DFT results

* grain-boundary Mn in bcc Mo, S3 (112)[1-10] symmetric tilt boundary, solute at its minimum-energy site, area per solute 0.73 nm²: r2SCAN r_min(Mn–Mo) measured from the solute 2.69 Å, Bader partial charge of the Mn impurity atom 0.20 e, Hirshfeld-projected local moment on the Mn impurity atom 3.30 Bohr magnetons, Voronoi cell volume of the Mn solute 15.8 Å³
* Mn at the coincidence-site interface formed by Mo(110) and 3C-SiC(111) with Si termination, energetically preferred site, 0.84 nm² of interface per solute atom, 6:5 surface cells matched at 19.5°, mismatch strain of 2.3% and 0.2% taken up by SiC: r2SCAN (remark: an idealized interface, with no sites tried inside the SiC) r_min(Mn–Mo) measured from the solute 2.46 Å, r_min(Mn–C) measured from the solute 2.52 Å, r_min(Mn–Si) measured from the solute 2.54 Å, Bader partial charge of the Mn impurity atom 0.45 e, Hirshfeld-projected local moment on the Mn impurity atom 3.44 Bohr magnetons, Voronoi cell volume of the Mn solute 16.9 Å³